Computed values

We ran ωB97M-V//ωB97X-D3(BJ) on gaseous SnMe3(OPh) (name: trimethyl(phenoxo)tin) and found that its C 2p character of the orbital vacated on vertical ionization is 73 %, its O 2p character of the orbital vacated on vertical ionization is 24 % and its root-mean-square radius of the orbital emptied on vertical ionisation is 2.0 Å.

We ran r²SCAN+rVV10 on the band of the O-H stretch of weakly hydrogen-bonded OH bonded to Si (one mode per cell) at the reacting site before the step O-HfCl3* + H2S → O-HfCl2(SH)* + HCl (earlier: HfCl4 binds at O-H and loses Cl as HCl) on (101)-oriented alpha-cristobalite SiO2 with 4.9 Q3 Si-OH surface sites per nm² (cell covering 1.6 square nanometres) (remark: such values missed their lab check in r2SCAN+rVV10) and found that its harmonic frequency is 3634 cm^-1 and its vibrational wavenumber in the harmonic approximation with hydrogen exchanged for deuterium is 2647 cm^-1.

When the GeH4/NiSi(010) adsorption system, bare substrate, Pnma axes with b < a and b < c (coverage 0.89 per nm², reacted: split into GeH3 (on Ni and Si) and H (on Si), 1 Ge-H bond opened) is calculated with r²SCAN+rVV10 (remark: not checked against measurements; the thin slab distorts; the surface is metastable, as it has a lower form; other products may be lower), the adsorption energy with surface reaction, referenced to the gas-phase molecule (exothermic negative) is -1.79 eV.

When wurtzite-type GaN with lutetium substituted on 8.33% of the cation sites ((0001) growth plane, +2% biaxial strain, disorder represented by a single quasi-random Ga44Lu4N48 supercell) is calculated with r²SCAN+rVV10 (remark: not checked against measurements), the c-axis longitudinal speed of sound under open-circuit conditions is 7.11 km s⁻¹.

We ran r²SCAN+rVV10 on Hf0.5Zr0.5O2, tetragonal, S.G. P42/nmc, 6.25% of cation sites occupied by Ce (on a (001) polar-phase template at -1% epitaxial strain, in its own energetically favored orientation, one Hf15Zr15Ce2O64 quasirandom configuration) and found that its volume per cation site is 33.42 Å3 and its average in-plane stress (positive = tensile, negative = compressive) is -3.1 GPa.

We ran optB88-vdW//rev-vdW-DF2 on the reaction Pt(MeCp)* + H* → Pt* + MeCpH* on Si-terminated PtSi(011) (axes b < a < c) (MeCpH: 1-methylcyclopentadiene) (remark: this method puts whole depositions too far uphill) and found that its reaction energy with each species adsorbed separately is 0.14 eV.

When antipolar orthorhombic (Pbca) Hf0.5Zr0.5O2 doped with 6.25 cat.% La, charge-compensated by oxygen vacancies on 1.56% of the O sites (on a (001) polar-phase template at +1% epitaxial strain, in its own energetically favored orientation, one Hf15Zr15La2O63 quasirandom configuration) is calculated with LDA (remark: not checked against measurements), the shortest axis of the pseudocubic unit cell is 4.964 Å, the intermediate pseudo-cubic cell parameter is 5.072 Å and the pseudocubic long-axis length is 5.277 Å.

We ran r²SCAN+rVV10 on an unsupported (0001) nanosheet of 4 cation layers taken from the wurtzite polymorph of ZnO (P6_3mc) (2×2 cell, with 1 × (O²⁻ added on the positive face and O²⁻ taken off on the negative face) per 36 Å² cell) (remark: not checked against measurements) and found that its average bond length of 3-fold coordinated O at the negative polar surface is 1.87 Å and its mean Bader charge on O atoms coordinated to 3 cations on the negatively poled surface is -1.20 e.